Computed values

| Compound | Space group | Case | Functional | Remark | Result |
|---|---|---|---|---|---|
| Mg<sub>2</sub>PtGaO<sub>6</sub> | R3, No. 146 | neutral Ga on the Pt site, 40-atom host supercell | r2SCAN+D3(BJ) | doubtful: the average over energy may be far from the value at the Fermi level itself, and can even change the other way | density of states within about 0.4 eV of the Fermi energy 0.447 states/eV per atom |
| CaPdPtGe<sub>2</sub> | I-4m2, No. 119 | - | PBEsol+DMFT | - | largest long-lived d-shell local moment in the paramagnetic state 0.022 μ_B; largest instantaneous d-shell magnetic moment 0.702 μ_B |